amorphous HfO2 with 6.7 F per nm², reaction aniline → NHPh* + H* (by N-H scission), 1.19 nm² cell
functional: r2SCAN+rVV10
remark: this method missed its lab check on barriers; one patch of a glass that a learned potential made; the slab has a lower form
E_TS − E(separated reactants): -0.35 eV

Ni-terminated δ-Ni2Si(001) with a flat, clean surface, cut with its top layer 0.38 Å above the next (Si) layer, primitive surface cell
functional: r2SCAN + Boltzmann transport
remark: this method missed its lab check on pure metals
diffusivity of surface scattering, 1 - p (0 if perfectly specular): 0.247
thickness-normalized surface resistivity contribution, Δρ·t per surface, thick film, current-direction average: 4.49 μΩ cm nm
Δρ·d per surface, thick-film limit, I ∥ [010]: 5.70 μΩ cm nm
Δρ·d per surface, thick-film limit, I ∥ [100]: 3.29 μΩ cm nm
diffuse scattering fraction 1 - p before relaxation (0 for specular scattering): 0.245
surface-scattering contribution to the resistivity–thickness product per surface, thick-film limit, for fully diffuse scattering (p = 0): 18.21 μΩ cm nm

abstraction NbBr5(g) + CH3(g) → NbBr4(g) + CH3Br(g)
functional: ωB97X-D3(BJ)
Nb–Br bond distance (reacting bond, first reactant): 2.45 angstrom
first-reactant Mayer bond order for the Nb–Br bond that undergoes reaction: 1.16
Hirshfeld partial charge on the Nb atom of the first reactant: 0.61 e

HZO (space group Pc, No. 7), carbon-on-oxygen substitution complexed with a carbon-on-oxygen substitution, polar orthorhombic phase, Hf and Zr in alternate (001) planes, charge -2, on the O site with 2 Hf at 2.12 to 2.24 Å and 2 Zr at 2.15 to 2.26 Å and the O site with 2 Zr at 2.03 to 2.16 Å and 1 Hf at 2.13 Å, atom: Hf with 5 O at 2.04 to 2.20 Å and 2 C at 2.15 to 2.24 Å, 2.1 Å from the defect
functional: r2SCAN ΔSCF
remark: such values missed their lab check, which had only other elements; the frozen core may make Hf's shifts 10 to 20% too large
Hf 4f BE shift vs. pristine crystal: -1.55 eV
initial-state contribution to the Hf 4f core-level shift relative to the perfect crystal: -1.11 eV
screening contribution to the Hf 4f binding-energy shift with respect to the pristine crystal: -0.44 eV